Calculated properties

beta-brass (CuZn) (space group Pm-3m), at 8 GPa | PBEsol | electron-phonon coupling parameter 0.264 | electron MFP at 300 K 19.94 nm
tetragonal NbAgCuAl (space group P4mm) | r²SCAN (remark: doubtful) | electron-phonon coupling parameter 0.197
fluorite-type gold dialuminide, 10 GPa | r²SCAN | electron-phonon coupling parameter 0.318 | electron MFP at 300 K 20.41 nm
cubic molybdenum (Mo) (space group Im-3m), 15 GPa | r²SCAN | electron-phonon coupling parameter 0.403 | electron MFP at 300 K 14.59 nm; vs measured: Mo (bcc, Im-3m): electron–phonon coupling constant = 0.41 (by McMillan's formula, Coulomb pseudopotential taken as 0.13)